According to PW91, InCuPCl (I212121) has a computed energy band gap of 0.37 eV. According to HSE03, tungsten platinum sulfide (WPtS4) (C2/m) (at 3 GPa) has a computed energy band gap of 0.71 eV. According to GW (G₀W₀@PBE), titanium chloride (TiCl4) (P2/c) has a computed energy band gap of 4.74 eV. Experiment gives Si0.5Ge0.5 (alloy, amorphous) an optical gap of 1.43 eV (film, hydrogenated a-Si,Ge:H, about 50 at.% Ge, magnetron sputtered, Tauc plot). According to GW (G₀W₀@PBE), zinc-blende Si0.5Ge0.5 (+0.8% biaxial strain in the (110) plane) has a computed energy band gap of 0.95 eV. At the HSE06@PBE level, HfP2S6 (Fdd2) (+0.5% biaxial strain in the (001) plane) shows a computed energy band gap of 3.44 eV. At the revPBE level, intermetallic TaMoCo6 (P-6m2) (-2.25% biaxial strain in the (0001) plane) shows a computed energy band gap of 0.00 eV. Experiment gives AlN (P63mc) a band gap of 6.2 eV (2H, direct). At the DFT-PBEsol level, wurtzite AlN shows a computed energy band gap of 4.08 eV. At the HSE03 level, HgZnS2 (P3m1) shows a computed energy band gap of 1.18 eV. According to DFT-PBE, cubic Na3SbS4 has a computed energy band gap of 1.62 eV. According to DFT-r2SCAN, GeSi4C4Sn (Imm2) (+3% biaxial strain in the (001) plane) has a computed energy band gap of 0.00 eV. According to DFT-PBEsol, yttrium cobalt bromide (Y6CoBr10) (P-1) (-3% uniaxial strain along [100]) (remark: doubtful: the cells may differ in a second way, such as a distortion that only some of them made, so their differences needn't come from the stated change) has a computed energy band gap of 0.00 eV. At the HSE06@PBE level, Rb4GeS4 (P-43m) (-3% biaxial strain in the (001) plane) shows a computed energy band gap of 3.52 eV. As measured, Ba0.5Sr0.5TiO3 (alloy, Pm-3m) has an optical gap of 3.05 eV (film, spin-coated at 5500 rpm on Si, annealed at 850 C, Tauc plot from reflectance). According to GLLB-SC, barium strontium titanium oxide (BaSrTi2O6) (P4/mmm) (-1.5% uniaxial strain along [001]) has a computed energy band gap of 3.84 eV. According to DFT-PBE, magnesium cadmium zinc oxide (Mg2CdZnO4) (P3m1) (P3m1 order with 30% unlike pairs) has a computed energy band gap of 0.84 eV. According to PW91, manganese cobalt germanide (Mn3Co3Ge2) (Amm2) has a computed energy band gap of 0.00 eV. According to mBJ, TiSiC2 (P63mc) (+3% biaxial strain in the (0001) plane, other dimensions held) has a computed energy band gap of 1.81 eV. At the PBE+D3(BJ) level, Mo3WS6Se2 (Cm) (at 3 GPa) shows a computed energy band gap of 0.58 eV. At the r2SCAN+rVV10 level, ordered Si1.5Ge0.5C (P3m1) shows a computed energy band gap of 0.00 eV. At the PBE0@PBE level, AlIn3P2As2 (Amm2) (Amm2 order with 42% unlike pairs) shows a computed energy band gap of 1.92 eV. In experiments on SiC (P63mc), the band gap is 3.3 eV (2H, 298 K, indirect, approximate). At the DFT-HSE06 level, 2H-SiC (started as wurtzite) shows a computed energy band gap of 3.20 eV. According to PW91, Ag2H (P-3m1) has a computed energy band gap of 0.00 eV. According to LAK, Ge2Sb2Se5 (Cm) (+1.6% biaxial strain in the (010) plane, other dimensions held) has a computed energy band gap of 0.19 eV. As measured, unstrained TiSrO3 (Pm-3m) has a band gap of 3.2 eV (298 K). At the GW (G₀W₀@LDA) level, cubic TiSrO3 (+3% biaxial strain in the (001) plane) shows a computed energy band gap of 3.16 eV. According to r2SCAN+rVV10, Ta3WC4 (C2/m) (C2/m order with 46% unlike pairs) has a computed energy band gap of 0.00 eV.